Calculated properties

DFT (r2SCAN) run on Cs2K2ZnIn2As4 (Pccm, no. 49) finished: shear modulus = 9 GPa, Young's modulus = 24 GPa
DFT (PBEsol) run on CaY4AgAlBi (Fmmm, no. 69) finished: shear modulus = 30 GPa, Young's modulus = 76 GPa
r2SCAN+rVV10 run on Rb2Co3Ga13 (Amm2) finished: shear modulus = 34 GPa, Young's modulus = 86 GPa
DFT (r2SCAN) run on Ba2SrMgTa2O9 (P-3m1, no. 164) finished: shear modulus = 92 GPa, Young's modulus = 229 GPa
r2SCAN+rVV10 run on lead lutetium tantalate (Pb2LuTaO6) (P2_1/c, no. 14) finished: shear modulus = 64 GPa, Young's modulus = 164 GPa
DFT (r2SCAN) run on Sc2ON (P63/mmc) finished: shear modulus = 119 GPa, Young's modulus = 297 GPa
DFT (r2SCAN) run on Ni2Pd4GaSi5 (P2_1, no. 4) finished: shear modulus = 68 GPa, Young's modulus = 180 GPa
r2SCAN+U+rVV10 run on Ca2PbBiMn5AlO16 (Pm, no. 6) finished: shear modulus = 54 GPa, Young's modulus = 139 GPa
DFT (r2SCAN) run on TiNbO3(PO4) (Pc, no. 7) finished: shear modulus = 73 GPa, Young's modulus = 184 GPa
r2SCAN+rVV10 run on Sr2MgCl6 (P-3, no. 147) finished: shear modulus = 18 GPa, Young's modulus = 47 GPa
DFT (r2SCAN) run on Sr2HfSiO6 (Fm-3m, no. 225) finished: shear modulus = 125 GPa, Young's modulus = 312 GPa
DFT (r2SCAN) run on YHf7S12 (C2/m) finished: shear modulus = 49 GPa, Young's modulus = 122 GPa
r2SCAN+rVV10 run on Mg8Hg2AlMoTe12 (P1, no. 1) finished: shear modulus = 12 GPa, Young's modulus = 32 GPa
r2SCAN+rVV10 run on Sn3GeS8 (P-4, no. 81) finished: shear modulus = 12 GPa, Young's modulus = 30 GPa
DFT (r2SCAN) run on Rb2V3O8 (P4bm, no. 100) finished: shear modulus = 22 GPa, Young's modulus = 56 GPa
DFT (r2SCAN) run on LiPrO2 (P2_1/c, no. 14) finished: shear modulus = 61 GPa, Young's modulus = 154 GPa
r2SCAN+rVV10 run on RbInTeSe (Ima2) finished: shear modulus = 14 GPa, Young's modulus = 34 GPa
DFT (r2SCAN) run on La2ScZrN4 (P2/m) finished: shear modulus = 107 GPa, Young's modulus = 267 GPa
r2SCAN+rVV10 run on YCuS2 (Pnma, no. 62) finished: shear modulus = 32 GPa, Young's modulus = 85 GPa
r2SCAN+rVV10 run on Cs2Hf2O5 (C2/m) finished: shear modulus = 27 GPa, Young's modulus = 72 GPa
DFT (r2SCAN) run on NbCoAl (Pnma, no. 62) finished: shear modulus = 99 GPa, Young's modulus = 251 GPa
DFT (r2SCAN) run on Li4Mg2SiSe2 (P-3m1, no. 164) finished: shear modulus = 34 GPa, Young's modulus = 80 GPa
DFT (r2SCAN) run on scheelite scandium phosphate finished: shear modulus = 84 GPa, Young's modulus = 219 GPa
DFT (r2SCAN) run on NbGa2 (Pnma, no. 62) finished: shear modulus = 88 GPa, Young's modulus = 220 GPa